Simulation summary

crystal & space group & case & theory & density of states within about 0.4 eV of the Fermi level [states/eV per atom] \\
\hline
HfN & I4/mmm & neutral N vacancy, under +0.75% of biaxial strain in the (001) plane, 32-atom cell & GGA-PBE & 0.333 \\
Ta5Sb2As2 & C2/m & - & r²SCAN+rVV10 & 0.343 \\